Within r2SCAN+rVV10, As1 Ba1 Sn1 (space group #129) is found to have a mean Bader charge (Ba) of 1.33 e, a mean Bader charge (Sn) of 0.01 e and a mean Bader charge (As) of -1.34 e.
Within r2SCAN+U, YWO4 (space group Cmmm) is found to have an electron density of states mass of 3.1 m_e, an effective density of conduction states at 300 K of 1.3e+20 per cm³, a distance to the next conduction band of its spin of 0.00 eV, a hole mass of 1.4 m_e, a hole density of states mass of 8.3 m_e and an effective density of valence states at 300 K of 5.9e+20 per cm³.
Within r²SCAN, Ca2 Mo1 O6 Zn1 (space group #14) is found to have an energy of formation of -2.59 eV/atom.
Ge1 O5 Pb3 (space group #4) was studied in r²SCAN, where its field gradient Vzz (Ge) equals -3.24 ×10²¹ V/m², its field gradient's asymmetry (Ge) equals 0.95, its quadrupole coupling size (Ge) equals 15.4 MHz and its highest NQR line (Ge) equals 2.36 MHz.